compound & case & functional & remark & harmonic free energy of adsorption at 10 Pa (200 °C) [eV] & harmonic free energy of adsorption at 10 Pa (300 °C) [eV] & harmonic free energy of adsorption at 10 Pa (400 °C) [eV] \\
\hline
(CH3)3CNH2 adsorbed on Mo(111) & - & rev-vdW-DF2 & this method missed its lab check on binding energies & -0.10 & 0.15 & 0.40 \\
adsorbed CH₃CH₂CH₃ on the Si termination of C49-TiSi₂(021) (indexed with a < c < b) & - & rev-vdW-DF2 & this method missed its lab check on binding energies & 0.78 & 0.98 & 1.19 \\
IrH(PF3)4 adsorbed on Ir(111) & - & rev-vdW-DF2 & this method missed its lab check on binding energies; some starts fell apart, so it may be short-lived & 0.74 & 1.02 & 1.30 \\
AlF₃* on Al-terminated Al₃Ta(110) & - & r2SCAN+rVV10//rev-vdW-DF2 & the same calculation in rev-vdW-DF2 missed its lab check on binding energies & -1.41 & -1.16 & -0.91 \\
PtF₅/Pt(111) adsorption system & - & RPBE//rev-vdW-DF2 & the same calculation in rev-vdW-DF2 missed its lab check on binding energies & -0.82 & -0.54 & -0.26 \\
SiH2I2 adsorbed on Si-terminated NiSi2(111) & - & optB88-vdW//rev-vdW-DF2 & the same calculation in rev-vdW-DF2 missed its lab check on binding energies & 0.64 & 0.90 & 1.15 \\
CH3I adsorbed on Co/Si-terminated CoSi2(110) & - & rev-vdW-DF2 & this method missed its lab check on binding energies & 0.31 & 0.53 & 0.75 \\
Rh(211) with adsorbed cyclo-C(CO)CHCHCHCH & - & RPBE//rev-vdW-DF2 & the same calculation in rev-vdW-DF2 missed its lab check on binding energies & -0.54 & -0.23 & 0.08 \\
CH₃CH₂CH₃/Ru(0001) adsorption system & - & rev-vdW-DF2 & this method missed its lab check on binding energies & 0.65 & 0.87 & 1.08 \\
H₂O on the mixed aluminum/rhodium-terminated RhAl (110) surface & - & optB88-vdW//rev-vdW-DF2 & the same calculation in rev-vdW-DF2 missed its lab check on binding energies & 0.53 & 0.74 & 0.95 \\
CH₃OH on N-terminated ε-TaN(101̄1) & - & r2SCAN+rVV10//rev-vdW-DF2 & the same calculation in rev-vdW-DF2 missed its lab check on binding energies & -0.45 & -0.21 & 0.03 \\
SiF₃N(CH₃)₂ on the mixed nickel/silicon-terminated NiSi (111) surface & - & rev-vdW-DF2 & this method missed its lab check on binding energies & 0.74 & 1.02 & 1.30 \\
atomic Br adsorbed on Si-terminated tetragonal MoSi2(112) & - & optB88-vdW//rev-vdW-DF2 & the same calculation in rev-vdW-DF2 missed its lab check on binding energies & -2.28 & -2.08 & -1.88 \\
Al(CH₂CHCH₂)(CH₃)₂ on the mixed aluminum/cobalt-terminated CoAl (110) surface & - & r2SCAN+rVV10//rev-vdW-DF2 & the same calculation in rev-vdW-DF2 missed its lab check on binding energies; a bond is so stretched that an adsorbate may be little more than its pieces; some starts fell apart, so it may be short-lived; the slab's lower magnetic state isn't used & -1.56 & -1.27 & -0.99 \\
AlH(CH3)2 adsorbed on Al/Sc-terminated Al3Sc(111) & - & rev-vdW-DF2 & this method missed its lab check on binding energies; some starts fell apart, so it may be short-lived & -0.31 & -0.04 & 0.22 \\
AlH₂(Me-amd) adsorbed on the Al/Ni-terminated (110) surface of NiAl & Me-amd: N,N'-dimethylacetamidinate & rev-vdW-DF2 & this method missed its lab check on binding energies & -0.81 & -0.54 & -0.27 \\